DFT results

| compound | space group | method | result |
|---|---|---|---|
| NpCuLiTe$_3$ | Pmma, No. 51 | r2SCAN+rVV10 | maximum spin moment within an atomic sphere 3.35 μB; energy of the lowest competing magnetic order relative to the lowest altermagnetic order -2.2 meV per magnetic atom |
| Cu$_3$Pd$_2$Ni | P4/mmm, No. 123 | r²SCAN | maximum spin moment within an atomic sphere 0.59 μB |
| PtRh$_4$Cr | Pmmm, No. 47 | r²SCAN | maximum spin moment within an atomic sphere 2.64 μB |
| TaYSi | I4/mmm, No. 139 | r²SCAN | maximum spin moment within an atomic sphere 0.18 μB |
| Hf2Fe2Ge2C | C2/m | r²SCAN | maximum spin moment within an atomic sphere 2.25 μB |
| Sn$_2$Rh$_4$NiLa | R-3m, No. 166 | r²SCAN | maximum spin moment within an atomic sphere 0.88 μB |
| IrCo$_2$Y$_6$ | C2/m, No. 12 | r²SCAN | maximum spin moment within an atomic sphere 1.29 μB |
| GaPtFeO$_6$ | P-31c, No. 163 | r2SCAN+U | maximum spin moment within an atomic sphere 3.99 μB; mean spin splitting ⟨ΔE$_s$⟩ of the filled bands (topmost 1 eV) 0.025 eV; splitting between spin-up and spin-down bands averaged over the bottom 1 eV of empty states 0.023 eV |